Task: estimate the r²SCAN result for germanium (Ge) (Fd-3m, No. 227) (sheared along [11-2] on (111) with all other stress components relaxed to a constant 2 GPa hydrostatic tension, stress and strain in excess of their hydrostatic values).
Answer: strain enthalpy (at 21% shear strain) 114.6 meV/atom, strain enthalpy (at 24.5% shear strain) 146.8 meV/atom, strain enthalpy (at 28% shear strain) 180.4 meV/atom, strain enthalpy (at 31.5% shear strain) 214.3 meV/atom, strain enthalpy (at 35% shear strain) 248.0 meV/atom and strain enthalpy (at 38.5% shear strain) 281.7 meV/atom

Task: estimate the optB88-vdW//rev-vdW-DF2 result for the Si-terminated C49-TiSi2(021) slab (cell edges a < c < b) with adsorbed C2H6 (remark: the same calculation in rev-vdW-DF2 missed its lab check).
Answer: adsorption energy (negative if bound) -0.26 eV and formation energy (against CH4(g) and H2(g)) 0.46 eV

Task: estimate the r²SCAN+rVV10//rev-vdW-DF2 result for MoF on Si-terminated Mo5Si3(110) (remark: the same calculation in rev-vdW-DF2 missed its lab check).
Answer: formation energy (against Mo(s), HF(g) and H2(g)) -0.50 eV

Q: What does RPBE on r²SCAN geometries give for Mo_Ti in a-Ti47N33O20 (mean value over the sites sampled) (remark: not checked against measurements; a learned potential made the glass; the electronic state varies in some hops; sites were chosen for an easy hop of the host's atom)?
A: The barrier to hop into a neighbouring Ti vacancy is 1.56 eV and the activation energy of the vacancy hop relative to Ti's own (barrier difference less binding) is 0.79 eV.

Task: estimate the scalar-relativistic PBE0 result for a single gas-phase pair of neutral Ca and Xe atoms (lowest state found, impact parameter b = 0, vs. Ecm) (remark: not checked against measurements).
Answer: distance of closest approach (at 1 eV) 2.714 Å, distance of closest approach (at 3 eV) 2.310 Å, distance of closest approach (at 10 eV) 1.916 Å, distance of closest approach (at 30 eV) 1.565 Å, distance of closest approach (at 100 eV) 1.189 Å and distance of closest approach (at 300 eV) 0.881 Å

Q: What does r²SCAN molecular dynamics give for the recoil ejection of F from the surface of initially bare Si(100), with buckled dimers (p(2×2)), then modified (added F: 6.8 per nm²) (kick along the outward normal to the F atom, which has 1 F-Si bond to the surface and is outermost, 1.18 nm² cell at 0 K) (remark: not checked against measurements)?
A: The outward kinetic energy left to the F once it has escaped (estimated after a recoil of 6.918 eV) is 0.18 eV and the outward kinetic energy left to the F once it has escaped (estimated after a recoil of 8.305 eV) is 1.87 eV.

Q: What does HSE06//r²SCAN+rVV10 give for the removal of one surface atom as H2O(g) on HCl/Y2O3(111) (bixbyite phase, coverage 1.5 nm⁻², clean starting surface) (in-plane supercell area: 1.94 nm2) (remark: not checked against measurements; an upper bound)?
A: The removal energy (at the easiest site found, with any ligands taken from the surface) is 3.18 eV.

Q: What does r²SCAN + T-matrix and Boltzmann transport give for Na on the Ga site (Na_Ga) in IGZO (ZnInGaO4) (R3m, No. 160) (ordered cell, q = -2, no phonon-electron scattering, n_def = 1e20 cm⁻³, isotropic average) (remark: this method missed its lab check on dopants that give free carriers; the defect's scattering is probably a little low; the real, disordered material conducts heat much less well)?
A: The lattice thermal conductivity at 300 K (free paths limited by boundaries to 20 nm) is 5.12 W/(m K), the lattice thermal conductivity at 300 K (free paths limited by boundaries to 100 nm) is 8.81 W/(m K) and the lattice thermal conductivity at 300 K (free paths limited by boundaries to 1000 nm) is 14.7 W/(m K).

Q: What does r²SCAN-D4//ωB97X-D3(BJ) give for the gas-phase dissociative ionization e⁻ + MoCl3(NEt2) → MoCl3 + NEt2⁺ (rearranged) + 2 e⁻ (remark: not checked against measurements)?
A: The thermochemical threshold energy at 0 K is 8.15 eV.

Q: What does transition-state theory on rev-vdW-DF2//r²SCAN+rVV10 give for the reaction Ru(EtCp)2 → C14H17Ru* + H* (by C-H scission; Ru(EtCp)2 = bis(ethylcyclopentadienyl)ruthenium) at a full inhibitor layer of acetic acid (bound by AcOH → C2H3O2* + ½ H2; 7.6 per nm²) on Ru (0001), bare (1.57 nm² periodic slab, gas held at 10 Pa) (remark: not checked against measurements; from a constrained structure, not a true saddle; the inhibitors move aside, over an unknown barrier; with estimated vibrations)?
A: The Arrhenius activation energy of the reaction from the adsorbed state (250 °C) is 3.50 eV, the log10 of the rate constant of the reaction from the adsorbed state in s⁻¹ (250 °C) is -20.9 and the log10 of the reaction probability per collision (250 °C) is -36.2.

Task: estimate the rev-vdW-DF2//r²SCAN+rVV10 result for Cl-adsorbed NiAl(110) (θ = 8.7 Cl/nm², initially adsorbate-free surface) (in-plane supercell area: 0.92 nm2) (remark: r2SCAN+rVV10 missed its lab check on level shifts).
Answer: work function 4.97 eV and change in work function from the unmodified surface 0.08 eV

Task: estimate the a collision-limit estimate on CCSD(T)//PBE0-D3(BJ) result for the gas-phase reaction PMe2(NHtBu) → PMe2 + NHtBu (remark: not checked against measurements).
Answer: log10 of an upper bound on the high-pressure rate constant in s⁻¹ (200 °C) -14.9, log10 of an upper bound on the high-pressure rate constant in s⁻¹ (300 °C) -8.8 and log10 of an upper bound on the high-pressure rate constant in s⁻¹ (400 °C) -4.5

Q: What does rev-vdW-DF2//r²SCAN+rVV10 give for the reaction PH3(g) → PH2* + H* (dissociative adsorption) at the two atoms of one dimer (bare Si and bare Si) on clean silicon (001) 2×1 surface with one antimony atom just beneath the site (2.36 nm² simulation cell) (remark: r2SCAN+rVV10 missed its lab check on barriers)?
A: The activation barrier (from the adsorbed state) is 0.76 eV, the transition-state energy (relative to the separated reactants) is -0.33 eV and the reverse barrier is 1.58 eV.

Q: What does HSE give for Lu-doped wurtzite GaN with Lu on 41.7% of cation sites (fully relaxed, single Ga28Lu20N48 SQS) (remark: not checked against measurements)?
A: The longitudinal sound speed along c at open circuit is 5.36 km/s.

Q: What does ωB97M-V//ωB97X-D3(BJ) give for the gas-phase dissociative ionization e⁻ + Cu(acac)(N2) → Cu(acac) + N2⁺ + 2 e⁻ (acac: acetylacetonato) (remark: not checked against measurements)?
A: The thermochemical threshold energy at 0 K is 16.59 eV.

Q: What does HSE06 on r²SCAN geometries give for Sr_i in amorphous Si3N4 (EF halfway between the valence and conduction band edges) (remark: not checked against measurements; a learned potential made the glass; no lower charge was tried; the guest binds to a flaw of the glass in some cells)?
A: The most stable charge state is 0.00 e.

Task: estimate the r²SCAN result for heavily tellurium-doped InAs (F-43m, 1.1×10²¹ dopant atoms/cm³ on 6.25% of the arsenic sites) (neutral dopant repeated periodically, cell clamped at the dopant-free r2SCAN+rVV10 lattice, SO coupling ignored) (remark: the same calculation in HSE06 missed its lab check).
Answer: theoretical change in the band gap on doping (between the host-like band edges) 0.069 eV

Task: estimate the harmonic transition-state theory on RPBE//rev-vdW-DF2 result for O-O bond scission in adsorbed O2 to give 2 O* on Ni(111) (remark: it probably has a faster way to split).
Answer: log10 of the forward rate constant in s⁻¹ (200 °C) 12.0, log10 of the forward rate constant in s⁻¹ (300 °C) 12.1, log10 of the forward rate constant in s⁻¹ (400 °C) 12.2, log10 of the backward rate constant in s⁻¹ (300 °C, per site at unit coverages) -14.0 and log10 of the reaction probability per collision from the gas (300 °C) 0.0

Q: What does HSE06-D3(BJ)//r²SCAN+rVV10 give for the reaction Zr* + CO(g) → Zr(CO)* at a top Zr atom (originally bonded to 6 F) on β-ZrF4(100) slab (in-plane supercell area: 1.54 nm2) (remark: not checked against measurements)?
A: The reaction energy of the ligand's uptake is -0.41 eV.

Q: What does rev-vdW-DF2 give for a single N-for-Ti substitution 0.4 Å under the mixed Si–Ti termination of TiSi(210) (axes b < c < a, N relaxes off the site) (remark: this method missed its lab check on pure metals)?
A: The substitution energy (N taken from gaseous NH3 minus 3/2 H2, Ti returned to solid Ti) is 2.57 eV and the segregation energy (from the like site 5.1 Å deep, negative if this site is favored) is -1.13 eV.

Q: What does r²SCAN+rVV10 give for anatase-type TiO2 containing 1 oxygen vacancy and 2 Ti-site Sc for every 8 formula units (most stable configuration found, fully relaxed cell, P1 symmetry) (remark: not checked against measurements; the anatase cell is probably only metastable; the anatase cell is partly reconstructed)?
A: The mean bond length of Ti is 1.900 Å, the shortest bond of Ti is 1.707 Å, the effective coordination number of Ti is 4.8, the largest displacement of Ti from its ideal site is 0.60 Å, the mean bond length of Sc is 2.108 Å and the shortest bond of Sc is 2.011 Å.

Task: estimate the transition-state theory on r²SCAN+rVV10 (no better than guessing on published processes) result for the initial uptake of HfCl4 after the inhibitor CF3COOH (100 Pa; a full layer wherever it stays) on bare W(110) as against amorphous SiO2 with 4.1 × 10¹⁴ OH/cm² (p_precursor = 10 Pa) (remark: this method missed its lab check on sticking probabilities; first steps on ideal surfaces, not a film's selectivity; one patch of a glass that a learned potential made; the slab has a lower form; this approach missed its lab check on selectivity; uptake on W(110) is rough).
Answer: log10 of the uptake rate on W(110) over that on SiO2 (150 °C) 0.0 and log10 of the uptake rate on W(110) over that on SiO2 (250 °C) -1.0

Task: estimate the HSE result for interstitial oxygen in amorphous indium gallium zinc oxide (In:Ga:Zn = 3:1:1) (at a site where it rests at charge 0 as a peroxide ion, with O bonded to Zn at 1.96 Å, In at 2.22 Å, In at 2.26 Å, and O bonded to Ga at 2.03 Å, Zn at 2.05 Å, In at 2.59 Å) (remark: a learned potential made the glass; not checked against measurements, and a related check on crystals missed; one site in one model).
Answer: transition level above valence band (0/-2) 1.36 eV

Task: estimate the RPBE//rev-vdW-DF2 result for Si2 adsorbed on Ni/Si-terminated NiSi(111) (remark: the same calculation in rev-vdW-DF2 missed its lab check; an adsorbate's atoms are at most weakly bonded to each other).
Answer: formation energy (against SiH4(g) and H2(g)) -0.44 eV